First-principles data

DFT-PBEsol run on indium telluride In₂Te₅ (I4/m) finished: formation energy = -0.2 eV/atom; vs observed: In2Te5 (phase not stated): formation enthalpy -175.3 kJ/mol, or -0.2596 eV/atom (298.15 K)
DFT-r2SCAN run on Zr₂As₂O (C2/m) finished: formation energy = -1.8 eV/atom
DFT (LDA) run on Ag-Ni-Zn compound AgNi₄Zn₅ (P4/mmm) (remark: doubtful: it includes the strain energy of another functional's geometry) finished: formation energy = -0.2 eV/atom
MS1 run on Al₄SbN₃ (P2₁) finished: formation energy = -0.8 eV/atom
DFT-PBEsol run on CaMg2Ga4 (I4/mmm) finished: formation energy = -0.3 eV/atom
PET-OMat-S+D3(BJ) (machine-learned potential) run on Fe-Ru-Ga compound FeRu₃Ga₁₂ (Amm2) finished: formation energy = -0.3 eV/atom
PET-OMat-S (machine-learned potential) run on Au-Ag-Sn compound AuAg₂Sn (P3m1) finished: formation energy = 0.0 eV/atom
AM05 run on vacancy-ordered double perovskite Cs₂PbCl₆ finished: formation energy = -1.3 eV/atom
PET-OMAD-S (machine-learned potential) run on Cd₂MgS₂Te (P3m1) finished: formation energy = -0.7 eV/atom
DFT-HSE06 run on HfTaSi (Ima2) (remark: doubtful: it includes the strain energy of another functional's geometry) finished: formation energy = -0.7 eV/atom
PBEsol+D3 run on Ba4Bi2O (I4/mmm) finished: formation energy = -1.6 eV/atom
DFT-PBEsol run on lanthanum scandium silicide LaScSi (I4/mmm) finished: formation energy = -0.6 eV/atom
DFT-PBEsol run on indium gallium aluminum phosphide In₃Ga₂AlP₆ (P-4m2) finished: formation energy = -0.3 eV/atom
DFT-PBEsol run on CuAgGe₄P₆ (Cm) finished: formation energy = 0.0 eV/atom
DFT-PBEsol run on HfGeO4 (Cmmm) finished: formation energy = -2.6 eV/atom
PET-OMat-S (machine-learned potential) run on Li2Ba2ZrSeS4 (C2/m) finished: formation energy = -1.7 eV/atom
r²SCAN+SOC run on Na2AgTlBr5Cl (P1) finished: formation energy = -1.2 eV/atom
DFT (LDA) run on Ge₂O₃ (R-3) (remark: doubtful: it includes the strain energy of another functional's geometry) finished: formation energy = -1.8 eV/atom
DFT-HSE06 run on Mg-Ti-Rh compound MgTi₂Rh₃ (P4/mmm) finished: formation energy = -1.0 eV/atom
DFT-HSE06 run on AgCuAl2S4 (I-42m) finished: formation energy = -0.9 eV/atom
DFT-r2SCAN run on strontium silver arsenide Sr₂AgAs (Fm-3m) finished: formation energy = -0.8 eV/atom
WC run on cadmium mercury zinc selenide Cd₂HgZnSe₄ (Cm) finished: formation energy = -0.5 eV/atom
rev-vdW-DF2 run on rubidium potassium thallium iodide Rb₂KTlI₄ (P2/m) finished: formation energy = -1.6 eV/atom
WC run on Ba-Zn-Sn compound BaZn₂Sn (R-3m) finished: formation energy = -0.3 eV/atom